DFT results

crystal  space group  observed  functional  result
PbHf2O6  P42/mnm  -  r2SCAN  density 9.32 g/cm³; energy above competing phases 52 meV/atom; cohesive energy 6.42 eV/atom
Cs3LuBr6  P21/c  -  PBE  formation energy -1.87 eV per atom
orthorhombic FeNiRb2O4  P2221, No. 17  -  r2SCAN+U  formation energy -1.48 eV per atom
hexagonal Mn3Mo2Si  P63/mmc, No. 194  -  r2SCAN  volume 13.0 Å³ per atom
CeN  Fm-3m  formation enthalpy = -326 kJ/mol, or -1.69 eV/atom (rock salt)  LDA  formation energy -1.69 eV per atom
rhombohedral OsRbCl6  R-3, No. 148  -  HSE06  largest atomic moment 1.73 μB; magnetisation 0.00 T; lead of parallel spins over the best other order -9 meV per magnetic atom
Ba2NiRuO6  C2/m  -  r2SCAN+U  theoretical band gap 1.05 eV
orthorhombic HfK2Te3  Cmc21, No. 36  -  PBE  net magnetic moment 0.00 μB per atom
orthorhombic Pb2AgSbSe4  Cmmm, No. 65  -  r2SCAN+rVV10  formation energy -0.40 eV per atom
trigonal PdCa3Br4  P-3m1, No. 164  -  optB86b-vdW  net magnetic moment 0.00 μB per atom
cubic NiMgLiH6  F-43m, No. 216  -  r2SCAN  formation energy -0.20 eV per atom
CoRh2Pt2  P4/mmm  -  r2SCAN  formation energy -0.07 eV per atom
LiVF3  R32  -  r2SCAN+rVV10  volume 10.4 Å³ per atom
orthorhombic PtRb2As2  Cmcm, No. 63  -  HSEsol  formation energy -0.59 eV per atom
La3Lu5O12  Pm  -  r2SCAN  formation energy -3.77 eV per atom
monoclinic Au2P7  C2/m, No. 12  -  HSE06  theoretical band gap 0.63 eV
tetragonal CoRb3Cl5  I4/mcm, No. 140  -  r2SCAN+U  volume 30.6 Å³ per atom
cubic RuCa2H6  Fm-3m, No. 225  -  HSE06  theoretical band gap 3.91 eV
Li2PbF6  P-31m  -  PBE  volume 12.0 Å³ per atom
SrAuSi3  I4mm  -  r2SCAN  net magnetic moment 0.00 μB per atom
tetragonal TcVBr6  P42/m, No. 84  -  r2SCAN+U+rVV10  theoretical least direct gap 0.69 eV
monoclinic CrCo3AgSe5  Pm, No. 6  -  r2SCAN  largest atomic moment 2.92 μB; magnetisation 0.00 T; lead of parallel spins over the best other order -112 meV per magnetic atom
hexagonal BeTiSi  P63/mmc, No. 194  -  PBE  theoretical band gap 0.00 eV
YPdIn  P-62m  -  r2SCAN  volume 21.8 Å³ per atom